First-principles data

1. tetragonal rutile tin(IV) oxide, S_O, neutral defect, directionally averaged: HSE06 (partly with r2SCAN force constants) + T-matrix and Boltzmann transport (remark: the same calculation in r2SCAN missed its lab check) threshold defect concentration (10% decrease in lattice thermal conductivity κ_lat, 300 K) 3.2e+19 per cm³, threshold defect concentration (50% decrease in lattice thermal conductivity κ_lat, 300 K) 5.2e+20 per cm³
2. β-trisilicon tetranitride, C_N, Wyckoff 2c N site on the 3-fold axis, charge state +1, off-centre C, phonon–carrier scattering neglected, orientation-averaged: r2SCAN + T-matrix and Boltzmann transport (remark: this method missed its lab check on dopants that give free carriers; the defect's scattering is probably a little low; this method makes the pure crystal's conductivity far too high; a defect's relative effect may be much too large) threshold defect concentration (10% decrease in lattice thermal conductivity κ_lat, 300 K) 1.9e+19 per cm³, threshold defect concentration (50% decrease in lattice thermal conductivity κ_lat, 300 K) 3.3e+20 per cm³